Be13B6 (space group C2/m) | DFT (r2SCAN) | enthalpy of formation -0.01 eV atom⁻¹
BaSrPtZn (space group R3m, #160) | rev-vdW-DF2 | cell volume per atom 34.2 Å³ per atom
rocksaline MgWN$_2$, temperature: 300 | Boltzmann equation in PET-MAD, on a structure that the potential relaxed and DFT didn't | proportion of lattice thermal conductivity due to interband phonon tunnelling at 300 K (Boltzmann transport, machine-learned interatomic potential) 0.23 % | Γ$_{4ph}$/Γ$_{total}$ of heat-carrying modes (300 K, BTE, ML potential) 4.0 % | cutoff MFP giving half of the total lattice thermal conductivity at 300 K by the BTE with a machine-learned force field 106.8 nm | lattice thermal conductivity κ$_a$ at 300 K (Boltzmann transport, ML potential) 85.10 W/(m·K) | BTE-calculated LTC along the b axis at 300 K using a machine-learning force field (MLFF) 85.10 W/(m·K) | lattice thermal conductivity along [001] at 300 K obtained by solving the BTE with MLIP force constants 33.71 W/(m·K)
VH (space group Cccm, #66), (110) slab | DFT (r2SCAN) | surface energy σ 1.57 J/m^2
TaNb2B3O12 (space group I41/amd), temperature: 300, mass of: Ta, mass: 92.9 | Boltzmann equation in r²SCAN, with Ta's mass set to 92.9 | Tr(κ$_{ph}$)/3 at T = 300 K from the phonon Boltzmann equation at the r2SCAN level, with one atomic species assigned a different mass 38.73 W/(m·K) | r2SCAN Boltzmann-transport lattice thermal conductivity κ$_l$ along the best-conducting direction at 300 K after mass substitution on one element 45.70 W/(m·K) | lowest directional κ$_L$ at 300 K (r2SCAN, phonon BTE, mass of one element altered) 35.25 W/(m·K) | lattice thermal conductivity anisotropy κ$_{max}$/κ$_{min}$ at 300 K with one element's mass changed (BTE, r2SCAN) 1.30 | direction-averaged κ$_L$ at 300 K without isotope scattering (r2SCAN phonon BTE, modified atomic mass for one element) 38.87 W/(m·K) | mean phonon Γ/ω at 300 K (r2SCAN BTE, atomic mass of one species altered) 0.63 %
Ba$_3$Al$_2$TiO$_4$(BO$_3$)$_2$F$_2$ (space group Amm2, #38) | DD-r²SCANH with spin-orbit coupling | calculated band gap 6.48 eV
CoBO3 (space group Pbca) | DFT (r2SCAN) | net spin moment 0.00 μ_B/atom
CsAg$_3$Hg$_2$SnAs$_4$Se$_{12}$ (space group P$\bar{4}$2c, #112) | r²SCAN+rVV10 | mean free path above which phonons carry half of the heat at 300 K (Boltzmann transport, r²SCAN) 8.3 nm | fractional four-phonon contribution to the inverse lifetime of heat-carrying phonons at 300 K from Boltzmann transport theory at the r2SCAN level 19.0 %
CuPdO$_2$ (space group I4$_1$22, #98), temperature: 300 | Boltzmann equation in r²SCAN+U | mean relative phonon linewidth at 300 K (BTE, r2SCAN+U) 0.53 % | off-diagonal share of the phonon thermal conductivity at 300 K in an r2SCAN+U BTE calculation 0.32 %
LuCuZnAs$_2$ (space group P3m1, #156), (11$\bar{2}$0) slab | DFT (r2SCAN) | surface energy σ 0.92 J/m^2
chalcopyrite LiInTe$_2$ | GLLB-SC | calculated ΔE$_g$ (smallest vertical gap minus band gap, GLLB-SC) 0.00 eV
B$_4$CN$_2$ (space group P4$_2$/mmc, #131) | DFT (PBEsol) | enthalpy of formation -0.47 eV atom⁻¹
Ac$_2$BeO$_4$ (space group P2$_1$/c, #14), (101) slab | DFT (r2SCAN) | ionization potential (IP) 4.99 eV
chalcopyrite GaAlN$_2$ | DFT (r2SCAN) | bulk modulus K 203 GPa
Co$_3$GeSi$_5$ (space group Cmce, #64) | r²SCAN, from the optical spectrum | ħω_p (Drude) 4.47 eV
Pt$_2$Au (space group P6$_3$/mmc, #194) | DFT (r2SCAN) | density 20.32 g/cm3 | ΔE vs. competing phases 45 meV per atom | cohesive energy 4.88 eV atom⁻¹ | DOS at E$_F$ 1.02 per eV per atom
chalcopyrite InGaP$_2$ | r²SCAN+rVV10 | calculated band gap 1.64 eV [experimental value: Ga0.5In0.5P (alloy, F-43m): band gap 1.9 eV (298 K, direct, random alloy (disordered Ga/In))]
cobaltite (CoAsS) | r²SCAN+rVV10 | density 6.47 g/cm3 | ΔE vs. competing phases -79 meV per atom | cohesive energy 4.22 eV atom⁻¹ [experimental value: density 6.1 g/cm³ (cobaltite, average for natural mineral samples)]
HgAsP (space group P4$_1$2$_1$2, #92) | r²SCAN+rVV10 | cell volume per atom 24.6 Å³ per atom
L10-ordered MnIr, (201) slab | DFT (r2SCAN) | surface energy σ 2.62 J/m^2
KNiF$_5$ (space group Pna2$_1$, #33), spin-unpolarized | DFT (r2SCAN) | cell volume per atom 14.1 Å³ per atom
RaZrSe$_3$ (space group P6$_3$cm, #185) | r²SCAN+rVV10 | net spin moment 0.00 μ_B/atom
CdSiP2 (space group I-42d) | DFT (r2SCAN) | calculated band gap 1.61 eV [experimental value: band gap 2.25 eV]
C14 NdOs$_2$ | DFT (r2SCAN) | bulk modulus K 203 GPa
MgZn2-type ZrRu$_2$ | DFT (r2SCAN) | rms electron velocity at the Fermi level 2.37 10⁵ m/s | ħω_p,a 2.61 eV | plasma frequency along the b axis 2.61 eV | plasma frequency ω$_p$ along c 3.38 eV
Bi$_2$O$_3$F (space group Amm2, #38) | r²SCAN+rVV10 | G 35 GPa | Young's modulus 96 GPa
paramelaconite (Cu$_4$O$_3$) | Boltzmann equation in r²SCAN+U (remark: without scattering by spins) | ratio of κ$_{ph}$ along the most conductive direction to that along the least conductive (300 K, Boltzmann equation, r²SCAN+U) 1.36 | κ$_{lat}$ along the lowest-conductivity axis (T = 300 K, BTE, r²SCAN+U) 12.51 W/(m·K) | isotropically averaged lattice contribution to the thermal conductivity at 300 K (DFT+U, r2SCAN functional) 15.5 W/(m·K)
Ti$_2$InN (space group P4/nmm, #129) | DFT (r2SCAN) | enthalpy of formation -1.06 eV atom⁻¹
SrLa3Mn4Sn4 (space group P4/nmm) | DFT (r2SCAN) | density 6.18 g/cm3 | ΔE vs. competing phases 17 meV per atom | cohesive energy 3.87 eV atom⁻¹ | DOS at E$_F$ 0.12 per eV per atom
Ru$_2$TiGe (space group P4/mmm, #123) | r²SCAN+rVV10 | density 9.67 g/cm3 | ΔE vs. competing phases 172 meV per atom | cohesive energy 6.20 eV atom⁻¹ | DOS at E$_F$ 0.24 per eV per atom
Tl$_2$BaO$_4$ (space group P2$_1$/m, #11) | r²SCANh (remark: without LO-TO splitting) | ω$_{max}$(Γ) 485 cm-1
BaSrSbI (space group R3m), gap: HSE06, wavelength: 193, period: 100, width: 30, height: 150 | Meep, on r²SCAN with the gap of HSE06 | wire-grid extinction ratio (ER) at λ = 193 nm 17.6 dB | wire grid polarizer transmission (193 nm) 27 %